formula & symmetry & case & method & mean density of states in a window of roughly ±0.2 eV centred on E$_{F}$ [states/eV per atom] \\
\hline
Mo$_{2}$W$_{2}$Ta (100) surface & #12 & 12.9 Å film & r2SCAN & 0.644 \\